Simulation summary

C₂H₅NO₂ (P1), at 4 GPa / PET-MAD-S 1.6+D3(BJ) (machine-learned potential) / H − H(P31) 2.02 meV atom⁻¹